Computed values

## an SnS-type monolayer of GeSe, at +4% strain along the zigzag axis with the other axis held, in a form with the cell's two metals shifted opposite ways, on the polar form's lattice
r2SCAN+rVV10 results
remark: not checked against measurements
energy relative to the polar form: 197.99 meV per 4-atom cell